single Zn adatom on the Cu(100) surface
functional: transition-state theory on RPBE with r2SCAN+rVV10's prefactor
remark: the same calculation in r2SCAN+rVV10 missed its lab check on barriers
single-path hopping rate in the most favorable direction at 25 °C: 3.6e+08 s⁻¹
single-path hopping rate in the most favorable direction at 100 °C: 2.3e+09 s⁻¹
single-path hopping rate in the most favorable direction at 250 °C: 1.9e+10 s⁻¹
single-path hopping rate in the most favorable direction at 400 °C: 6.2e+10 s⁻¹